compound & space group & case & functional & theoretical electronic band gap [eV] \\
\hline
CdHg4S2Se3 & Imm2 & (100) surface, 8.5 Å film & PBEsol & 0.68 \\